CaGa2SiN4 (#121)
functional: DFT-r2SCAN
heat of formation: -0.93 eV per atom

LiSr2AgO4 (#123)
functional: DFT-r2SCAN
heat of formation: -2.05 eV per atom

HfPdAgCd (#216)
functional: r²SCAN+rVV10
heat of formation: -0.31 eV per atom

Cu2In (#160)
functional: DFT-HSE06
heat of formation: 0.15 eV per atom
experiment: Cu2In (η, P63/mmc): formation enthalpy = -24 kJ/mol